{"formula": "In₆AlPSb₆", "sg": "#1", "case": "Pb-for-In substitution (Pb_In) (site 3 of 3), 1 of 12 replaced", "xc": "PET-OMat-S (machine-learned potential)", "substitution energy [eV]": 0.70}
{"formula": "MgSeO₄", "sg": "#82", "case": "S-for-Se substitution (S_Se), 1 of 8 replaced", "xc": "BLYP", "remark": "doubtful: it includes the strain energy of another functional's geometry", "substitution energy [eV]": -4.31}
{"formula": "Ba₄Pd₃ intermetallic", "sg": "#220", "case": "Ni-for-Pd substitution (Ni_Pd), 1 of 12 replaced", "xc": "PBEsol", "substitution energy [eV]": 1.48}
{"formula": "barium vanadium oxide Ba₂V₅O₉", "sg": "#123", "case": "S-for-O substitution (S_O) (site 4 of 4), 1 of 18 replaced", "xc": "r2SCAN+rVV10", "substitution energy [eV]": 4.71}